Calculated properties

| Compound | Case | Method | Remark | Computed mean energy of the minority-spin Cu d level in the gap (above the valence band edge) [eV] | Computed bottom of the minority-spin Cu d level in the gap (above the valence band edge) [eV] | Computed top of the minority-spin Cu d level in the gap (above the valence band edge) [eV] | Filling of the minority-spin Cu d level in the gap [%] | Share on Cu of the minority-spin Cu d level in the gap [%] |
|---|---|---|---|---|---|---|---|---|
| ZnSe:Cu (F-43m, N_Cu = 6.9×10²⁰ cm⁻³, 3.12% of Zn sites) | periodic dopants in charge state q = 0, undoped lattice parameters from r2SCAN, w/o SOC | LAK on r²SCAN geometries | not checked against measurements; its carriers are neither clearly free nor bound; the valence band edge is ill-defined | 0.120 | -0.020 | 0.260 | 71 | 47 |